P4mm BaTiO3(001) ferroelectric capacitor with SrO-terminated SrRuO3(001) top and bottom electrodes in short circuit, 17 cation planes thick, ending in TiO2, cubic perovskite SrRuO3 strained to fit the film, abrupt single-domain model, with Hf in place of all the outermost cations at its top interface, polarized away from the top interface
functional: LDA on r²SCAN+rVV10 geometries
remark: not checked against measurements; a band edge may be pinned at the Fermi level
out-of-plane E-field in the film (negative if depolarizing): -1.8 MV/cm

a shorted capacitor of wurtzite Al0.67Sc0.33N (0001) between Ti(0001) electrodes, 8 cation planes thick, ordered alloy with zigzag chains of the rarer cation, hcp Ti strained to fit the film, single domain
functional: PBEsol on r²SCAN+rVV10 geometries
remark: not checked against measurements; an electrode reconstructed; an interface reacted
out-of-plane E-field in the film (negative if depolarizing): 1.2 MV/cm

shorted FeCAP made of (111)-oriented Pca21 Hf0.5Zr0.5O2 and Ru(0001) electrodes, 6 cation planes thick, ordered alloy, hcp Ru strained to fit the film, abrupt single-domain model, polarization counted from cubic fluorite, with 1/4 O removed for each outermost cation at its top interface, polarized away from the top interface
functional: LDA on r²SCAN+rVV10 geometries
remark: not checked against measurements
out-of-plane E-field in the film (negative if depolarizing): 2.3 MV/cm

tetragonal P4mm PbTiO3(001) ferroelectric capacitor with Pt(001) electrodes under short-circuit boundary conditions, 17 cation planes thick, ending in TiO2, fcc Pt strained to fit the film, abrupt single-domain model, with Hf in place of all the outermost cations at its top interface, polarized away from the top interface
functional: TASK on r²SCAN+rVV10 geometries
remark: not checked against measurements
out-of-plane E-field in the film (negative if depolarizing): -0.3 MV/cm

a shorted capacitor of wurtzite Al0.67Sc0.33N (0001) between V(001) electrodes, 8 cation planes thick, ordered alloy with zigzag chains of the rarer cation, bcc V strained to fit the film, single domain
functional: LDA on r²SCAN+rVV10 geometries
remark: not checked against measurements; the electrode is strained by up to 5.4%; an interface reacted; a band edge is near the Fermi level in r2SCAN+rVV10, so carriers may spill into the film
out-of-plane E-field in the film (negative if depolarizing): -4.2 MV/cm

shorted FeCAP made of (001)-oriented Pca21 HfO2 and Mo(110) electrodes, 6 cation planes thick, bcc Mo strained to fit the film, abrupt single-domain model, polarization counted from cubic fluorite
functional: LDA on r²SCAN+rVV10 geometries
remark: not checked against measurements; the film is so thin that its interfaces distort its middle
out-of-plane E-field in the film (negative if depolarizing): 1.5 MV/cm

ferroelectric orthorhombic (Pca2_1) ZrO2(111) sandwiched between short-circuited W(111) electrodes, 6 cation planes thick, bcc W strained to fit the film, abrupt single-domain model, polarization counted from cubic fluorite
functional: r²SCAN+rVV10
remark: not checked against measurements; the electrode is strained by up to 7.2%
out-of-plane E-field in the film (negative if depolarizing): 1.1 MV/cm

a shorted capacitor of wurtzite Ga0.67Sc0.33N (0001) between N-ended MoN(0001) electrodes, 8 cation planes thick, ordered alloy with zigzag chains of the rarer cation, NiAs-type MoN strained to fit the film, abrupt single-domain model
functional: r²SCAN+rVV10
remark: not checked against measurements; an electrode reconstructed
out-of-plane E-field in the film (negative if depolarizing): -1.3 MV/cm